First-principles data

At the rev-vdW-DF2 level, the reaction Ti(cyclo[CCHCHCHCH])* → Ti* + cyclo[CCHCHCHCH]* on Si-terminated C54-TiSi2(111) precovered with 2.2 Ti(Cp) per nm² (1.82 nm² surface supercell) (remark: this method missed its lab check on clean surfaces' barriers; the program warned about an electronic state; only an estimate, as no saddle converged) shows a reverse barrier referenced to the products adsorbed separately of 0.32 eV.
At the RPBE//rev-vdW-DF2 level, MoO2I2(a) → MoO2I(a) + I(a) on the Mo(110) surface with a preadsorbed carbon density of 8.9 atoms/nm² (1.12 nm² surface supercell) (remark: the surface itself rearranges; the layer rearranges into a higher form than its reference, and a lower one may exist; the layer has a lower arrangement that the search missed; may include a further rebuilding of the surface; the products may have a lower form, or attract) shows a reverse barrier referenced to the products adsorbed separately of 0.02 eV.
At the RPBE//rev-vdW-DF2 level, the reaction Al(CH3)* → Al* + CH3* on Al/Ni-terminated NiAl(110) precovered with 12.8 Al per nm² (0.94 nm² cell) (remark: the surface itself rearranges) shows a reverse barrier referenced to the products adsorbed separately of 0.45 eV.
At the RPBE//rev-vdW-DF2 level, the splitting of surface-bound Si2H6 into 2 surface-bound SiH3 fragments on ruthenium(0001) with a pre-existing silicon coverage of 11.8 atoms per nm² (1.02 nm² surface supercell) (remark: the surface itself rearranges; the layer rearranges into a lower form than its reference; the layer has a lower arrangement that the search missed; a lower path, on which other bonds change too, may exist) shows a reverse barrier referenced to the products adsorbed separately of 2.51 eV.
At the RPBE//rev-vdW-DF2 level, the reaction CO* → C* + O* on Al-terminated θ-CuAl2(001) precovered with 10.9 O per nm² (1.46 nm² surface supercell) (remark: the surface itself rearranges; the layer rearranges into a higher form than its reference, and a lower one may exist; the layer has a lower arrangement that the search missed; the saddle has no imaginary mode on a rigid slab; may include a further rebuilding of the surface; the saddle is mainly another motion than the bond's breaking) shows a reverse barrier referenced to the products adsorbed separately of 3.12 eV.
At the optB88-vdW//rev-vdW-DF2 level, the reaction N2H4* → 2 NH2* on Ir(111) precovered with 7.8 NH per nm² (1.03 nm² cell) (remark: the same calculation in rev-vdW-DF2 missed its lab check on clean surfaces' barriers; the barrier may be too high, as the path starts above the reactants' lowest state; the layer rearranges into a higher form than its reference, and a lower one may exist) shows a reverse barrier referenced to the products adsorbed separately of 1.39 eV and a change in apparent activation energy relative to the clean surface, both measured from the gas phase of 1.29 eV.
According to r²SCAN+rVV10//rev-vdW-DF2, the surface step N2H4* + Cl* → NH2NH* + HCl* on an Rh(111) slab carrying 4.0 preadsorbed Cl atoms per nm² (1.01 nm² surface supercell) (remark: the same calculation in rev-vdW-DF2 missed its lab check on clean surfaces' barriers; an adsorbed state may be short-lived; the slab's lower magnetic state isn't used) has a reverse barrier referenced to the products adsorbed separately of 0.26 eV.
According to RPBE//rev-vdW-DF2, the reaction SiH2I2* → SiHI2* + H* on Ni/Si-terminated NiSi(111) precovered with 2.6 Si per nm² (1.16 nm² cell) (remark: DFT didn't follow the whole path) has a reverse barrier referenced to the products adsorbed separately of 1.38 eV and an E_TS relative to the gas-phase reactant of 0.78 eV.